{"formula": "Ni-Fe compound Ni3Fe", "sg": "Pmmn, no. 59", "case": "(100) facet, 6.0 Å slab", "xc": "DFT (PBEsol)", "D(E) averaged from about 0.2 eV below to about 0.2 eV above E_F [states/eV per atom]": 1.182, "spin polarization near the Fermi level [%]": -70.03, "highest spin moment of any atom [μ_B]": 2.874}
{"formula": "Li4Zn4AsP3", "sg": "P-43m, no. 215", "xc": "PET-OMat-S (machine-learned potential)", "average volume per atom [Å3/atom]": 16.3}
{"formula": "GaAl3P3As", "sg": "Pmm2", "case": "neutral P vacancy (site 3 of 3), 32-atom cell, from the pure elements", "xc": "DFT (PBE)", "E_f [eV]": 3.85}
{"formula": "CdZn3SSe3", "sg": "R3m, no. 160", "case": "V_Cd× defect, simulation box of 32 atoms", "xc": "r2SCAN meta-GGA", "remark": "doubtful: the moment doesn't fit the electron count, so bands are partly filled on this k-mesh", "total magnetization of the cell [μ_B]": 0.889, "highest spin moment of any atom [μ_B]": 0.117}
{"formula": "Pt-Ni-Cu compound Pt2NiCu9", "sg": "P4/mmm, no. 123", "xc": "DFT-LDA", "remark": "doubtful", "D(E) averaged from about 0.4 eV below to about 0.4 eV above E_F [states/eV per atom]": 0.465}
{"formula": "Cu2NF", "sg": "P-4m2, no. 115", "case": "O_N defect, 1 of 8 replaced", "xc": "DFT (PBEsol)", "D(E) averaged from about 0.4 eV below to about 0.4 eV above E_F [states/eV per atom]": 0.397}
{"formula": "L12 Fe3Ga", "sg": "Pm-3m, no. 221", "xc": "DFT (PBE)", "remark": "doubtful", "spin polarization near the Fermi level [%]": -54.05}
{"formula": "MnNiCl2Br2", "sg": "C2/m, no. 12", "case": "freestanding sheet, 1L nanosheet", "xc": "rVV10", "magnetic moment [Bohr magnetons per atom]": 1.17}